## Aurivillius-phase SrBi$_2$Ta$_2$O$_9$ in Cmc2$_1$
r2SCAN results
bulk elastic modulus: 87 GPa